Formula, System, Theory, Remark, Isotropic hfcc a(³¹P) [MHz], Axial hyperfine parameter b of phosphorus-31 (with A∥ = a + 2b) [MHz]
gallium phosphide, "complex formed by zinc on the gallium site and magnesium on the gallium site, charge -1, spin 1/2, about Cs symmetry, nucleus: P with 4 Ga at 2.36 to 2.37 Å, 7.54 Å from the atom with the most spin", HSE06, probably depends on the cell's size; the isotropic part lacks core polarization, 13.9, 13.0